Simulation summary

compound, system, functional, remark, co-adsorption energy of both molecules before reaction (negative if bound) [eV], reaction energy (from the separated reactants to the separated products) [eV]
(101)-oriented SiO2 in the alpha-cristobalite phase with 4.9 surface Cl atoms per nm², "etch step (*O)3SiCl + HF(g) + H2O(g) → (*O)2SiClF + *OH + H2O(g) (HF breaking the Si-O back bond, with H2O as the proton's relay), 1.63 nm² cell", HSE06-D3(BJ)//r²SCAN+rVV10 with a ωB97M-V cluster correction, not checked against measurements, -0.71, 0.61